TiN(100) (clean surface), Ga atom (bonded to 3 C, and to N of the surface) of intact adsorbed GaEt3, coverage 0.86 per nm²; r2SCAN on r2SCAN+rVV10 geometries; Q_Bader of Ga (ground state) 1.24 e
solid Mo(C12H18)(CO)3 (C12H18 has SMILES Cc1c(C)c(C)c(C)c(C)c1C), molecular crystal, space group Pbca, 8 formula units per primitive cell, hypothetical packing copied from the Cr analogue; r2SCAN-D4//rev-vdW-DF2 (remark: the same calculation in rev-vdW-DF2 missed its lab check on differences between like compounds); sublimation energy excluding zero-point and thermal contributions 121.3 kJ/mol; sublimation enthalpy at 298 K, estimated as the static lattice energy magnitude minus 2RT 116.3 kJ/mol; DFT-D4 dispersion term in the electronic sublimation energy 65.4 kJ/mol
Mg2Ir5SiB2 [P4/mbm], r2SCAN structure; r2SCAN meta-GGA; ⟨v_F⟩ 8.38 ×10⁵ m/s
the gas-phase dissociation MoO2Cl(OMe)⁺ → MoO2Cl + OCH3⁺ (rearranged); ωB97M-V//ωB97X-D3(BJ) (remark: not checked against measurements); dissociation energy at 0 K 0.47 eV